Relaxed structures from a DFT study of these cases:
- a single Cu adatom on Si(111), with one CH3 on each top Si atom
- a 2-atom Cu cluster on Si(111), with one CH3 on each top Si atom
- a 3-atom Cu cluster on Si(111), with one CH3 on each top Si atom
- a 4-atom Cu cluster on Si(111), with one CH3 on each top Si atom
- a 5-atom Cu cluster on Si(111), with one CH3 on each top Si atom
- a 6-atom Cu cluster on Si(111), with one CH3 on each top Si atom

They can include metastable forms and reference structures, such as a clean host or a free molecule. Learned potentials proposed many of the starting structures, and made any amorphous part.

A slab (C9Cu2H36Si54), relaxed in r2SCAN+rVV10 with the first 27 atoms held:
101
Lattice="11.531 0 0 -5.7655 9.9861 0 0 0 29.4" pbc="T T F"
H 1.919 1.111 2
H 5.762 1.111 2
H 9.606 1.111 2
H -0.003 4.44 2
H 3.841 4.44 2
H 7.684 4.44 2
H -1.925 7.769 2
H 1.919 7.769 2
H 5.762 7.769 2
Si 1.919 1.111 3.496
Si 5.762 1.111 3.496
Si 9.606 1.111 3.496
Si -0.003 4.44 3.496
Si 3.841 4.44 3.496
Si 7.684 4.44 3.496
Si -1.925 7.769 3.496
Si 1.919 7.769 3.496
Si 5.762 7.769 3.496
Si 3.841 0.002 4.28
Si 7.684 0.002 4.28
Si 11.528 0.002 4.28
Si 1.919 3.33 4.28
Si 5.762 3.33 4.28
Si 9.606 3.33 4.28
Si -0.003 6.659 4.28
Si 3.841 6.659 4.28
Si 7.684 6.659 4.28
Si 0.004 0.014 6.63
Si 5.741 3.325 6.631
Si 9.597 3.288 6.637
Si 1.996 3.37 6.569
Si -0.028 6.629 6.632
Si 7.681 6.633 6.634
Si -1.944 9.965 6.631
Si 1.889 9.968 6.647
Si 3.845 6.7 6.658
Si 0.095 2.269 7.294
Si 3.833 2.196 7.413
Si -1.942 5.498 7.433
Si 5.748 5.541 7.412
Si 1.927 5.562 7.384
Si -3.864 8.849 7.423
Si -0.036 8.842 7.427
Si 7.635 2.187 7.47
Si 3.832 8.938 7.522
Cu 9.525 1.091 8.846
Si 0.03 2.169 9.581
Si 1.923 5.529 9.719
Si 3.728 2.171 9.76
Si -1.952 5.431 9.801
Si 5.721 5.523 9.758
Si -3.889 8.8 9.778
Si -0.082 8.788 9.778
Si 7.499 2.083 9.865
Si 3.781 8.932 9.993
Si 1.815 1.037 10.541
Cu 9.602 3.037 10.459
Si 3.807 4.389 10.543
Si 5.569 1.004 10.6
Si 0.069 4.365 10.556
Si 7.57 4.354 10.64
Si -1.992 7.654 10.593
Si 1.853 7.711 10.577
Si 5.715 7.727 10.602
Si 9.29 0.97 11.35
C 1.686 1.082 12.433
C 3.801 4.39 12.447
C 5.451 0.979 12.493
C 0.1 4.349 12.469
C 7.483 4.383 12.548
C -2.026 7.636 12.496
C 1.72 7.552 12.471
C 5.736 7.696 12.508
H 1.211 6.628 12.739
H 4.705 0.25 12.809
H 0.856 0.455 12.764
H 1.495 2.095 12.786
H -0.385 3.445 12.841
H 3.179 3.58 12.831
H 4.809 4.249 12.839
H 3.414 5.33 12.843
H -2.626 6.795 12.849
H 2.598 0.722 12.91
H 6.4 0.703 12.948
H 5.153 1.954 12.883
H 6.948 3.499 12.903
H 1.114 4.397 12.869
H -0.459 5.204 12.857
H 6.962 5.268 12.918
H 5.103 6.891 12.886
H -1.024 7.534 12.914
H 2.706 7.543 12.941
H 6.741 7.555 12.907
H 1.151 8.38 12.893
H -2.47 8.55 12.895
H 5.346 8.637 12.901
H 8.482 4.36 12.986
C 8.867 0.614 13.19
H 2.513 9.724 13.445
H 8.395 1.508 13.605
H 9.842 0.517 13.68

A slab (C9Cu2H36Si54), relaxed in r2SCAN+rVV10 with the first 27 atoms held:
101
Lattice="11.531 0 0 -5.7655 9.9861 0 0 0 29.4" pbc="T T F"
H 1.919 1.111 2
H 5.762 1.111 2
H 9.606 1.111 2
H -0.003 4.44 2
H 3.841 4.44 2
H 7.684 4.44 2
H -1.925 7.769 2
H 1.919 7.769 2
H 5.762 7.769 2
Si 1.919 1.111 3.496
Si 5.762 1.111 3.496
Si 9.606 1.111 3.496
Si -0.003 4.44 3.496
Si 3.841 4.44 3.496
Si 7.684 4.44 3.496
Si -1.925 7.769 3.496
Si 1.919 7.769 3.496
Si 5.762 7.769 3.496
Si 3.841 0.002 4.28
Si 7.684 0.002 4.28
Si 11.528 0.002 4.28
Si 1.919 3.33 4.28
Si 5.762 3.33 4.28
Si 9.606 3.33 4.28
Si -0.003 6.659 4.28
Si 3.841 6.659 4.28
Si 7.684 6.659 4.28
Si 3.834 0.005 6.628
Si 1.926 3.331 6.626
Si 5.741 3.327 6.627
Si -3.854 6.68 6.627
Si 0.056 6.708 6.611
Si 3.78 6.694 6.611
Si 1.904 9.909 6.611
Si 5.764 9.982 6.625
Si -1.918 3.325 6.651
Si 7.652 2.122 7.38
Si 0.026 2.204 7.405
Si 3.832 2.216 7.416
Si 1.915 5.544 7.409
Si -1.857 5.625 7.381
Si 5.688 5.593 7.38
Si -3.848 8.889 7.415
Si -0.019 8.886 7.418
Si 3.842 8.885 7.408
Cu 7.682 4.439 7.911
Cu -1.924 3.333 9.289
Si 1.928 5.555 9.749
Si 5.738 5.566 9.74
Si 3.841 8.87 9.749
Si 0.083 2.171 9.758
Si 3.844 2.223 9.762
Si 7.597 2.153 9.755
Si -1.903 5.662 9.757
Si -3.846 8.876 9.761
Si 0.004 8.876 9.764
Si 9.609 1.103 10.519
Si 0.01 4.443 10.52
Si 3.838 4.441 10.544
Si 7.676 4.449 10.505
Si 1.923 7.767 10.544
Si 5.76 7.774 10.544
Si 1.98 1.077 10.579
Si 5.7 1.066 10.585
Si -1.916 7.848 10.585
C 9.611 1.152 12.423
C -0.041 4.429 12.424
C 7.704 4.422 12.412
C 1.92 7.769 12.45
C 5.759 7.766 12.45
C 1.93 1.107 12.482
C 5.742 1.103 12.487
C 3.842 4.445 12.45
C -1.932 7.792 12.487
H 10.213 0.329 12.815
H 0.905 1.004 12.844
H 8.601 1.05 12.822
H 6.18 2.036 12.846
H 10.035 2.085 12.797
H 0.55 3.606 12.83
H 4.441 3.621 12.843
H 8.302 3.588 12.783
H -1.062 4.33 12.793
H 2.827 4.338 12.839
H 6.688 4.309 12.796
H 0.369 5.363 12.814
H 4.255 5.377 12.84
H 8.119 5.35 12.809
H 6.358 6.941 12.838
H 2.532 6.956 12.844
H 0.907 7.645 12.838
H 4.745 7.659 12.839
H 2.317 8.709 12.839
H 6.173 8.696 12.843
H 2.52 0.29 12.9
H 6.336 0.277 12.879
H 4.735 1.023 12.902
H 2.331 2.046 12.866
H -1.348 6.947 12.856
H -2.95 7.691 12.865
H -1.505 8.705 12.906

A slab (C9Cu2H36Si54), relaxed in PBEsol with the first 27 atoms held:
101
Lattice="11.531 0 0 -5.7655 9.9861 0 0 0 29.4" pbc="T T F"
H 1.919 1.111 2
H 5.762 1.111 2
H 9.606 1.111 2
H -0.003 4.44 2
H 3.841 4.44 2
H 7.684 4.44 2
H -1.925 7.769 2
H 1.919 7.769 2
H 5.762 7.769 2
Si 1.919 1.111 3.496
Si 5.762 1.111 3.496
Si 9.606 1.111 3.496
Si -0.003 4.44 3.496
Si 3.841 4.44 3.496
Si 7.684 4.44 3.496
Si -1.925 7.769 3.496
Si 1.919 7.769 3.496
Si 5.762 7.769 3.496
Si 3.841 0.002 4.28
Si 7.684 0.002 4.28
Si 11.528 0.002 4.28
Si 1.919 3.33 4.28
Si 5.762 3.33 4.28
Si 9.606 3.33 4.28
Si -0.003 6.659 4.28
Si 3.841 6.659 4.28
Si 7.684 6.659 4.28
Si 3.835 0.004 6.624
Si -1.917 3.326 6.649
Si 1.927 3.33 6.622
Si 5.742 3.326 6.624
Si -3.853 6.679 6.625
Si 0.058 6.709 6.607
Si 3.781 6.694 6.608
Si 1.905 9.91 6.608
Si 5.766 9.982 6.622
Si 7.654 2.123 7.374
Si 0.027 2.204 7.399
Si 3.833 2.215 7.409
Si 1.916 5.544 7.402
Si -1.855 5.625 7.374
Si 5.689 5.591 7.373
Si -3.846 8.888 7.409
Si -0.018 8.886 7.412
Si 3.844 8.884 7.402
Cu 7.685 4.44 7.908
Cu 9.602 3.33 9.289
Si 7.594 2.151 9.747
Si 1.928 5.554 9.741
Si 5.738 5.564 9.731
Si -1.906 5.66 9.747
Si 3.841 8.869 9.741
Si 0.082 2.17 9.75
Si 3.843 2.221 9.753
Si -3.846 8.875 9.752
Si 0.004 8.874 9.755
Si 9.609 1.101 10.51
Si 0.009 4.441 10.509
Si 3.838 4.439 10.533
Si 7.674 4.445 10.498
Si 1.923 7.766 10.534
Si 5.761 7.772 10.533
Si 1.979 1.075 10.569
Si 5.699 1.063 10.574
Si -1.917 7.846 10.574
C 9.609 1.15 12.413
C -0.042 4.427 12.413
C 3.842 4.441 12.439
C 7.702 4.422 12.404
C 1.923 7.767 12.439
C 5.762 7.764 12.438
C 1.929 1.104 12.47
C 5.742 1.101 12.476
C -1.929 7.789 12.475
H 10.236 0.335 12.808
H 0.9 0.959 12.835
H 8.591 1.02 12.811
H 6.148 2.058 12.836
H 10.01 2.101 12.791
H 0.581 3.615 12.818
H 4.48 3.634 12.831
H 8.329 3.599 12.778
H -1.068 4.293 12.785
H 2.823 4.291 12.829
H 6.68 4.281 12.789
H 0.342 5.381 12.805
H 4.221 5.398 12.831
H 8.095 5.371 12.8
H -1.304 6.962 12.844
H 2.576 6.972 12.833
H 6.407 6.959 12.825
H 0.907 7.599 12.831
H 4.745 7.607 12.831
H 2.285 8.732 12.83
H 6.137 8.721 12.832
H 2.558 0.304 12.889
H 6.374 0.29 12.869
H 4.731 0.981 12.892
H 2.297 2.068 12.857
H -2.952 7.643 12.857
H -1.538 8.728 12.895

A slab (C9Cu2H36Si54), relaxed in rev-vdW-DF2 with the first 27 atoms held:
101
Lattice="11.531 0 0 -5.7655 9.9861 0 0 0 29.4" pbc="T T F"
H 1.919 1.111 2
H 5.762 1.111 2
H 9.606 1.111 2
H -0.003 4.44 2
H 3.841 4.44 2
H 7.684 4.44 2
H -1.925 7.769 2
H 1.919 7.769 2
H 5.762 7.769 2
Si 1.919 1.111 3.496
Si 5.762 1.111 3.496
Si 9.606 1.111 3.496
Si -0.003 4.44 3.496
Si 3.841 4.44 3.496
Si 7.684 4.44 3.496
Si -1.925 7.769 3.496
Si 1.919 7.769 3.496
Si 5.762 7.769 3.496
Si 3.841 0.002 4.28
Si 7.684 0.002 4.28
Si 11.528 0.002 4.28
Si 1.919 3.33 4.28
Si 5.762 3.33 4.28
Si 9.606 3.33 4.28
Si -0.003 6.659 4.28
Si 3.841 6.659 4.28
Si 7.684 6.659 4.28
Si 3.835 0.005 6.637
Si 1.925 3.33 6.636
Si 5.736 3.326 6.635
Si -3.857 6.684 6.636
Si 0.059 6.71 6.618
Si 3.769 6.7 6.618
Si 1.905 9.905 6.618
Si 5.766 9.982 6.635
Si -1.914 3.322 6.656
Si 7.652 2.115 7.399
Si 0.029 2.201 7.43
Si 3.831 2.215 7.436
Si 1.912 5.542 7.429
Si -1.852 5.628 7.402
Si 5.674 5.601 7.396
Si -3.847 8.89 7.436
Si -0.019 8.886 7.438
Si 3.844 8.887 7.429
Cu 7.668 4.444 7.906
Cu -1.9 3.324 9.268
Si 7.605 2.149 9.787
Si 0.097 2.162 9.796
Si 3.851 2.221 9.79
Si 1.933 5.551 9.779
Si 5.742 5.564 9.767
Si -1.897 5.66 9.791
Si -3.841 8.87 9.79
Si 0.01 8.874 9.791
Si 3.846 8.867 9.779
Si 7.683 4.445 10.538
Si 1.996 1.068 10.619
Si 5.707 1.063 10.619
Si 9.618 1.097 10.559
Si 0.017 4.438 10.56
Si 3.843 4.438 10.578
Si -1.91 7.847 10.621
Si 1.928 7.764 10.578
Si 5.765 7.77 10.578
C 1.94 1.099 12.531
C 5.748 1.101 12.532
C 9.616 1.143 12.473
C -0.032 4.423 12.475
C 3.845 4.439 12.494
C 7.705 4.423 12.458
C -1.922 7.792 12.534
C 1.925 7.767 12.493
C 5.767 7.762 12.494
H 8.307 3.586 12.836
H -1.058 4.314 12.849
H 6.681 4.31 12.841
H 6.36 0.277 12.926
H 10.225 0.317 12.868
H 0.91 0.973 12.893
H 4.736 1.005 12.95
H 8.597 1.035 12.872
H 6.176 2.047 12.893
H 2.324 2.053 12.919
H 10.035 2.085 12.854
H 0.571 3.598 12.88
H 4.47 3.625 12.888
H 2.825 4.302 12.884
H 0.375 5.366 12.868
H 4.234 5.388 12.888
H 8.122 5.359 12.855
H 6.396 6.949 12.883
H -1.319 6.95 12.904
H 2.564 6.965 12.889
H 0.909 7.614 12.885
H 4.75 7.623 12.888
H -2.945 7.672 12.916
H 2.3 8.724 12.885
H 6.157 8.711 12.89
H 2.551 0.289 12.954
H -1.507 8.718 12.955

A slab (C9Cu3H36Si54, net moment 1 μB), relaxed in r2SCAN+rVV10 with the first 27 atoms held:
102
Lattice="11.531 0 0 -5.7655 9.9861 0 0 0 29.4" pbc="T T F"
H 1.919 1.111 2
H 5.762 1.111 2
H 9.606 1.111 2
H -0.003 4.44 2
H 3.841 4.44 2
H 7.684 4.44 2
H -1.925 7.769 2
H 1.919 7.769 2
H 5.762 7.769 2
Si 1.919 1.111 3.496
Si 5.762 1.111 3.496
Si 9.606 1.111 3.496
Si -0.003 4.44 3.496
Si 3.841 4.44 3.496
Si 7.684 4.44 3.496
Si -1.925 7.769 3.496
Si 1.919 7.769 3.496
Si 5.762 7.769 3.496
Si 3.841 0.002 4.28
Si 7.684 0.002 4.28
Si 11.528 0.002 4.28
Si 1.919 3.33 4.28
Si 5.762 3.33 4.28
Si 9.606 3.33 4.28
Si -0.003 6.659 4.28
Si 3.841 6.659 4.28
Si 7.684 6.659 4.28
Si 0 0.025 6.638
Si 3.839 0.023 6.637
Si 1.918 3.319 6.646
Si 5.774 3.326 6.639
Si 9.592 3.326 6.638
Si -3.846 6.672 6.642
Si -0.009 6.656 6.613
Si 3.851 6.656 6.614
Si 1.919 9.942 6.591
Si 7.683 2.147 7.357
Si -1.921 5.556 7.421
Si 1.92 5.55 7.376
Si 5.762 5.555 7.428
Si -3.846 8.901 7.425
Si -0.012 8.872 7.387
Si 3.851 8.873 7.386
Si -0.019 2.24 7.466
Si 3.855 2.238 7.467
Si 7.687 2.172 9.659
Si 1.915 5.58 9.713
Si -0.007 8.882 9.726
Si 3.846 8.886 9.725
Si 3.867 2.249 9.85
Si -0.029 2.258 9.85
Cu 7.672 4.639 9.815
Si -1.839 5.677 9.769
Si 5.652 5.674 9.78
Si -3.847 8.946 9.779
Si 1.921 7.79 10.526
Si 5.817 1.043 10.623
Si 9.565 1.052 10.616
Si 1.917 1.166 10.64
Si 0.05 4.543 10.646
Si -1.923 7.847 10.577
Si 5.759 7.85 10.577
Cu 5.898 3.437 10.729
Cu 9.445 3.45 10.744
Si 3.767 4.527 10.654
Si 7.661 4.133 12.133
C 1.932 7.78 12.428
C 5.784 0.837 12.525
C 9.545 0.88 12.521
C 1.902 1.142 12.542
C -1.937 7.81 12.475
C 5.785 7.836 12.474
C 0.152 4.611 12.553
C 3.701 4.607 12.564
H 2.598 7.007 12.811
H 6.445 7.038 12.815
H -2.951 7.624 12.83
H 0.932 7.593 12.822
H 2.271 8.739 12.818
H 0.377 9.844 12.839
H 4.217 9.921 12.844
H 2.507 0.322 12.933
H 8.516 0.929 12.882
H 0.885 1.019 12.918
H 4.759 0.959 12.881
H 2.299 2.077 12.942
H 0.672 3.726 12.927
H 2.685 4.689 12.946
H 0.68 5.495 12.908
H 4.276 5.467 12.913
H -1.296 7.011 12.853
H 4.793 7.656 12.891
H -1.596 8.752 12.903
H 6.16 8.778 12.877
H 6.384 1.611 13.007
H 10.091 1.699 12.992
H 4.164 3.717 12.994
H -0.852 4.604 12.982
C 7.659 4.954 13.848
H -3.124 5.737 13.981
H 6.681 5.336 14.152
H 7.919 4.14 14.538

A slab (C9Cu3H36Si54), relaxed in r2SCAN+rVV10 with the first 27 atoms held:
102
Lattice="11.531 0 0 -5.7655 9.9861 0 0 0 29.4" pbc="T T F"
H 1.919 1.111 2
H 5.762 1.111 2
H 9.606 1.111 2
H -0.003 4.44 2
H 3.841 4.44 2
H 7.684 4.44 2
H -1.925 7.769 2
H 1.919 7.769 2
H 5.762 7.769 2
Si 1.919 1.111 3.496
Si 5.762 1.111 3.496
Si 9.606 1.111 3.496
Si -0.003 4.44 3.496
Si 3.841 4.44 3.496
Si 7.684 4.44 3.496
Si -1.925 7.769 3.496
Si 1.919 7.769 3.496
Si 5.762 7.769 3.496
Si 3.841 0.002 4.28
Si 7.684 0.002 4.28
Si 11.528 0.002 4.28
Si 1.919 3.33 4.28
Si 5.762 3.33 4.28
Si 9.606 3.33 4.28
Si -0.003 6.659 4.28
Si 3.841 6.659 4.28
Si 7.684 6.659 4.28
Si 3.843 0.003 6.624
Si -1.926 3.349 6.641
Si 1.934 3.338 6.62
Si 5.747 3.34 6.62
Si 3.839 6.641 6.62
Si -0.003 6.657 6.624
Si 7.682 6.66 6.624
Si -5.752 9.979 6.644
Si 1.903 9.977 6.641
Si 0.025 2.237 7.39
Si 3.842 2.22 7.401
Si 7.655 2.237 7.389
Si 1.916 5.549 7.402
Si -1.927 5.58 7.4
Si 5.763 5.551 7.401
Si 3.84 8.844 7.39
Si -3.818 8.864 7.399
Si -0.029 8.861 7.399
Cu 7.71 0.025 9.195
Cu 11.498 0.007 9.206
Cu -1.908 3.306 9.193
Si 3.843 2.233 9.744
Si 1.924 5.542 9.746
Si 5.75 5.547 9.745
Si 0.13 2.287 9.758
Si 7.564 2.303 9.758
Si -1.924 5.629 9.754
Si 3.833 8.729 9.758
Si -3.776 8.836 9.75
Si -0.069 8.844 9.752
Si 9.607 1.111 10.433
Si 1.994 1.068 10.549
Si 3.839 4.441 10.547
Si 5.831 7.732 10.549
Si 5.698 1.077 10.55
Si -0.004 4.514 10.552
Si 7.681 4.526 10.552
Si 1.847 7.725 10.553
Si -1.92 7.769 10.634
C 9.603 1.113 12.335
C 1.908 1.085 12.449
C 5.79 7.796 12.45
C 5.773 1.08 12.452
C -0.039 4.445 12.453
C 3.839 4.44 12.452
C 7.709 4.444 12.452
C -1.922 7.77 12.532
C 1.904 7.792 12.453
H 10.203 0.288 12.725
H 8.587 1.005 12.717
H 10.015 2.046 12.721
H 6.377 0.251 12.825
H 0.877 0.992 12.796
H 2.309 2.025 12.833
H 6.204 2.01 12.825
H 0.55 3.605 12.824
H 4.461 3.632 12.841
H 8.304 3.597 12.799
H -1.058 4.339 12.828
H 2.828 4.304 12.842
H 6.695 4.324 12.837
H 4.227 5.382 12.843
H 2.516 6.974 12.837
H 4.769 7.693 12.822
H 2.339 8.73 12.8
H 6.196 8.737 12.824
H 2.489 0.267 12.879
H 4.768 0.981 12.867
H 0.381 5.364 12.869
H 8.13 5.355 12.88
H -1.348 6.927 12.919
H 6.386 6.981 12.865
H -2.941 7.694 12.917
H 0.904 7.699 12.881
H -1.48 8.69 12.918

A slab (C9Cu3H36Si54), relaxed in r2SCAN+rVV10 with the first 27 atoms held:
102
Lattice="11.531 0 0 -5.7655 9.9861 0 0 0 29.4" pbc="T T F"
H 1.919 1.111 2
H 5.762 1.111 2
H 9.606 1.111 2
H -0.003 4.44 2
H 3.841 4.44 2
H 7.684 4.44 2
H -1.925 7.769 2
H 1.919 7.769 2
H 5.762 7.769 2
Si 1.919 1.111 3.496
Si 5.762 1.111 3.496
Si 9.606 1.111 3.496
Si -0.003 4.44 3.496
Si 3.841 4.44 3.496
Si 7.684 4.44 3.496
Si -1.925 7.769 3.496
Si 1.919 7.769 3.496
Si 5.762 7.769 3.496
Si 3.841 0.002 4.28
Si 7.684 0.002 4.28
Si 11.528 0.002 4.28
Si 1.919 3.33 4.28
Si 5.762 3.33 4.28
Si 9.606 3.33 4.28
Si -0.003 6.659 4.28
Si 3.841 6.659 4.28
Si 7.684 6.659 4.28
Si 1.942 3.321 6.625
Si 5.737 3.319 6.627
Si 0.082 6.718 6.613
Si 3.842 6.725 6.6
Si 7.605 6.713 6.612
Si 1.908 9.909 6.608
Si 5.774 9.903 6.608
Si -1.926 9.983 6.63
Si 9.607 3.305 6.659
Si 0.04 2.103 7.381
Si 7.639 2.106 7.391
Si 3.838 2.204 7.431
Si 1.996 5.572 7.399
Si 5.684 5.57 7.401
Si -1.917 5.74 7.366
Si -3.838 8.887 7.431
Si -0.012 8.893 7.431
Si 3.84 8.893 7.419
Cu -0.04 4.417 7.828
Cu 7.727 4.436 7.814
Cu 9.592 3.349 9.381
Si 0.079 2.148 9.745
Si 1.948 5.566 9.747
Si 5.719 5.565 9.749
Si 7.584 2.142 9.755
Si 3.833 2.22 9.776
Si -1.933 5.692 9.752
Si -3.856 8.874 9.775
Si -0.005 8.871 9.775
Si 3.837 8.87 9.756
Si 9.599 1.098 10.523
Si 0.01 4.452 10.483
Si 7.656 4.45 10.486
Si 1.971 1.069 10.591
Si 5.691 1.066 10.597
Si 3.832 4.438 10.563
Si 1.921 7.771 10.55
Si 5.75 7.77 10.55
Si -1.931 7.857 10.608
C 9.597 1.154 12.425
C -0.031 4.419 12.391
C 7.708 4.432 12.393
C 1.922 1.107 12.493
C 5.742 1.106 12.499
C 3.835 4.436 12.468
C -1.928 7.803 12.51
C 1.92 7.765 12.455
C 5.754 7.768 12.456
H 9.014 0.319 12.82
H 10.611 1.075 12.822
H 1.492 2.045 12.849
H 9.156 2.079 12.796
H -0.622 3.579 12.758
H 7.129 3.595 12.788
H 0.984 4.319 12.779
H 8.732 4.345 12.758
H -0.459 5.342 12.786
H 7.283 5.358 12.785
H 1.308 6.947 12.841
H 5.148 6.949 12.848
H 2.931 7.645 12.847
H 6.767 7.654 12.845
H 1.516 8.701 12.846
H 5.347 8.704 12.844
H 1.317 0.287 12.884
H 5.159 0.286 12.922
H 2.926 1.016 12.911
H 6.768 1.012 12.861
H 5.333 2.043 12.879
H 3.247 3.604 12.86
H 4.852 4.34 12.853
H 3.412 5.363 12.86
H -2.506 6.951 12.871
H -0.911 7.71 12.895
H -2.368 8.71 12.928

A slab (C9Cu3H36Si54), relaxed in PBEsol with the first 27 atoms held:
102
Lattice="11.531 0 0 -5.7655 9.9861 0 0 0 29.4" pbc="T T F"
H 1.919 1.111 2
H 5.762 1.111 2
H 9.606 1.111 2
H -0.003 4.44 2
H 3.841 4.44 2
H 7.684 4.44 2
H -1.925 7.769 2
H 1.919 7.769 2
H 5.762 7.769 2
Si 1.919 1.111 3.496
Si 5.762 1.111 3.496
Si 9.606 1.111 3.496
Si -0.003 4.44 3.496
Si 3.841 4.44 3.496
Si 7.684 4.44 3.496
Si -1.925 7.769 3.496
Si 1.919 7.769 3.496
Si 5.762 7.769 3.496
Si 3.841 0.002 4.28
Si 7.684 0.002 4.28
Si 11.528 0.002 4.28
Si 1.919 3.33 4.28
Si 5.762 3.33 4.28
Si 9.606 3.33 4.28
Si -0.003 6.659 4.28
Si 3.841 6.659 4.28
Si 7.684 6.659 4.28
Si 1.942 3.32 6.624
Si 5.737 3.318 6.624
Si 0.091 6.718 6.609
Si 3.84 6.733 6.595
Si 7.591 6.713 6.61
Si 1.907 9.9 6.604
Si 5.777 9.894 6.604
Si -1.926 9.983 6.627
Si 9.607 3.303 6.655
Si 0.042 2.094 7.37
Si 7.639 2.099 7.374
Si 3.838 2.203 7.427
Si 2.003 5.57 7.393
Si 5.674 5.568 7.395
Si -1.921 5.753 7.351
Si -3.834 8.886 7.43
Si -0.014 8.892 7.428
Si 3.84 8.897 7.417
Cu -0.042 4.423 7.818
Cu 7.726 4.435 7.805
Cu -1.932 3.35 9.355
Si 0.094 2.148 9.732
Si 7.583 2.142 9.735
Si 1.954 5.57 9.739
Si 5.721 5.567 9.741
Si -1.928 5.702 9.733
Si 3.841 8.876 9.75
Si 3.837 2.224 9.769
Si -3.854 8.872 9.771
Si 0.001 8.874 9.769
Si 9.605 1.109 10.5
Si 0.013 4.454 10.463
Si 7.663 4.452 10.462
Si 1.928 7.776 10.543
Si 5.752 7.771 10.545
Si 1.981 1.067 10.586
Si 5.693 1.068 10.589
Si 3.836 4.44 10.557
Si -1.925 7.862 10.606
C 9.6 1.167 12.405
C -0.034 4.419 12.371
C 7.72 4.432 12.37
C 1.924 7.767 12.449
C 1.924 1.105 12.487
C 5.75 1.106 12.489
C 3.835 4.436 12.462
C -1.923 7.802 12.506
C 5.752 7.764 12.45
H -0.625 3.567 12.737
H 8.755 4.351 12.732
H 9.014 0.322 12.799
H 10.622 1.092 12.804
H 1.484 2.05 12.845
H 9.149 2.099 12.776
H 7.141 3.584 12.767
H 0.991 4.326 12.761
H -0.472 5.349 12.765
H 7.286 5.365 12.761
H 1.306 6.941 12.834
H 5.141 6.936 12.843
H 2.945 7.646 12.842
H 6.775 7.648 12.845
H 1.516 8.711 12.841
H 5.341 8.707 12.845
H 1.315 0.275 12.879
H 5.164 0.276 12.916
H 2.936 1.018 12.913
H 6.786 1.013 12.853
H 5.336 2.05 12.876
H 3.243 3.594 12.856
H 4.861 4.34 12.853
H 3.405 5.369 12.858
H -2.503 6.938 12.869
H -0.897 7.713 12.896
H -2.372 8.715 12.929

A slab (C9Cu3H36Si54), relaxed in rev-vdW-DF2 with the first 27 atoms held:
102
Lattice="11.531 0 0 -5.7655 9.9861 0 0 0 29.4" pbc="T T F"
H 1.919 1.111 2
H 5.762 1.111 2
H 9.606 1.111 2
H -0.003 4.44 2
H 3.841 4.44 2
H 7.684 4.44 2
H -1.925 7.769 2
H 1.919 7.769 2
H 5.762 7.769 2
Si 1.919 1.111 3.496
Si 5.762 1.111 3.496
Si 9.606 1.111 3.496
Si -0.003 4.44 3.496
Si 3.841 4.44 3.496
Si 7.684 4.44 3.496
Si -1.925 7.769 3.496
Si 1.919 7.769 3.496
Si 5.762 7.769 3.496
Si 3.841 0.002 4.28
Si 7.684 0.002 4.28
Si 11.528 0.002 4.28
Si 1.919 3.33 4.28
Si 5.762 3.33 4.28
Si 9.606 3.33 4.28
Si -0.003 6.659 4.28
Si 3.841 6.659 4.28
Si 7.684 6.659 4.28
Si 1.943 3.317 6.635
Si 5.735 3.316 6.635
Si 0.088 6.723 6.62
Si 3.839 6.728 6.607
Si 7.593 6.719 6.62
Si 1.907 9.9 6.616
Si 5.775 9.895 6.616
Si -1.926 9.983 6.639
Si 9.607 3.293 6.667
Si 0.044 2.091 7.402
Si 7.636 2.095 7.405
Si 1.999 5.57 7.419
Si 5.678 5.569 7.419
Si -1.921 5.763 7.391
Si 3.84 8.893 7.438
Si 3.838 2.202 7.451
Si -3.836 8.889 7.453
Si -0.013 8.893 7.452
Cu -0.048 4.421 7.865
Cu 7.733 4.433 7.852
Cu -1.932 3.35 9.432
Si 0.095 2.144 9.78
Si 7.582 2.139 9.783
Si 3.838 2.224 9.805
Si 1.956 5.569 9.778
Si 5.721 5.567 9.778
Si -1.927 5.705 9.792
Si -3.852 8.872 9.807
Si -0.001 8.873 9.806
Si 3.84 8.87 9.782
Si 0.022 4.456 10.533
Si 7.654 4.456 10.531
Si 1.984 1.065 10.634
Si 5.69 1.066 10.636
Si 9.604 1.095 10.556
Si 3.837 4.44 10.602
Si 1.927 7.774 10.587
Si 5.753 7.772 10.588
Si -1.926 7.867 10.658
C 7.705 4.436 12.45
C 1.931 1.103 12.545
C 5.744 1.104 12.547
C 9.6 1.146 12.47
C -0.022 4.421 12.451
C 3.84 4.433 12.517
C 1.921 7.765 12.503
C 5.754 7.769 12.503
C -1.926 7.811 12.569
H 9.155 2.077 12.846
H -0.616 3.574 12.82
H 7.123 3.593 12.849
H 1 4.322 12.845
H 8.737 4.349 12.817
H -0.456 5.35 12.848
H 7.277 5.369 12.843
H 1.321 0.276 12.937
H 9.012 0.306 12.867
H 6.777 1.009 12.912
H 10.62 1.067 12.872
H 1.495 2.047 12.903
H 5.332 2.049 12.932
H 3.249 3.594 12.911
H 4.865 4.337 12.906
H 3.413 5.365 12.915
H -2.506 6.95 12.93
H 1.302 6.943 12.889
H 5.144 6.944 12.898
H 2.939 7.64 12.899
H 6.775 7.653 12.896
H 1.517 8.708 12.898
H 5.345 8.712 12.896
H 5.156 0.278 12.973
H 2.941 1.013 12.969
H -0.902 7.719 12.958
H -2.372 8.723 12.991
